Calculated properties

HSE06 hybrid DFT gives an Au substitutional on In in InP (charge +1, spin 3/2, about Td symmetry, nucleus: P with 1 Au at 2.45 Å and 3 In at 2.58 Å, 2.45 Å from the atom with the most spin, mean of 4 alike) (remark: the ground state is unsure; the isotropic part lacks core polarization) an isotropic component of the phosphorus-31 hyperfine tensor of 54.1 MHz and a ³¹P anisotropic hyperfine coupling constant b (A∥ = a + 2b) of 29.7 MHz.